transition-state theory on RPBE//r2SCAN+rVV10 predicts that the reaction Cl* + H* → HCl(g) (recombinative desorption) at neighbouring atoms of two dimers in one row (Si-Cl and Si-H) on otherwise H-covered Si (001)-2×1 surface with +1.5% in-plane lattice strain (in-plane supercell area 2.44 nm²) (remark: r2SCAN+rVV10 missed its lab check on barriers; a lower path may exist; the products lie above the transition state) has a log10 of the rate constant in s⁻¹ at 400 °C of -6.0, a log10 of the rate constant in s⁻¹ at 600 °C of -1.4, a log10 of the rate constant in s⁻¹ at 800 °C of 1.5 and a log10 of the rate constant in s⁻¹ at 1000 °C of 3.5.